Simulation summary

orthorhombic hafnium(IV) selenide (HfSe₂) in No. 29 was studied in LAK (remark: doubtful: it includes the strain energy of another functional's geometry), where its energy relative to the P21/c phase equals 37.55 meV/atom.
orthorhombic-I HfO2 in Pbca was studied in DFT-LDA (remark: doubtful: it includes the strain energy of another functional's geometry), where its energy relative to the P21/c phase equals 9.32 meV/atom.
Within LAK, tetragonal hafnium zirconate (HfZrO₄) in No. 88 (remark: doubtful: it includes the strain energy of another functional's geometry) is found to have an energy relative to the P21/c phase of 17.19 meV/atom.
Within DFT (PBEsol), ZrO2 in Pca21 is found to have an energy relative to the P21/c phase of 18.48 meV/atom.
monoclinic iron orthotantalate (FeTaO₄) in No. 12 was studied in DFT-LDA (remark: doubtful: it includes the strain energy of another functional's geometry), where its energy relative to the P21/c phase equals -9.87 meV/atom.
Within r2SCAN meta-GGA, tetragonal technetium(IV) oxide (TcO₂) in No. 136 (remark: doubtful: it includes the strain energy of another functional's geometry) is found to have an energy relative to the P21/c phase of 60.65 meV/atom.
Within r2SCAN meta-GGA, trigonal Se in P3221 (remark: doubtful: it includes the strain energy of another functional's geometry) is found to have an energy relative to the P21/c phase of -0.38 meV/atom.
Within DFT-LDA, cubic sodium yttrium chloride (Na₃YCl₆) in No. 225 (remark: doubtful: it includes the strain energy of another functional's geometry) is found to have an energy relative to the P21/c phase of 164.8 meV/atom.
Within revTPSS, tetragonal VTiO₄ in No. 119 (remark: doubtful: it includes the strain energy of another functional's geometry) is found to have an energy relative to the P21/c phase of 21.14 meV/atom.
rutile titanium(IV) oxide was studied in DFT (PBEsol), where its energy relative to the P21/c phase equals -4.47 meV/atom.
Within PBE+D3(BJ), Ag2Te in I4/mmm (remark: doubtful: it includes the strain energy of another functional's geometry) is found to have an energy relative to the P21/c phase of 92.97 meV/atom.